DFT-r2SCAN run on Zn₅S₂Se₂Te (No. 119), Al(Zn) (next to 4 S), x_Al = 20% finished: lattice constant a = 4.106 Å, c lattice constant = 27.19 Å, average of the 4 shortest interatomic distances from the doping site = 2.353 Å, relative change in mean atomic volume = 1.980 %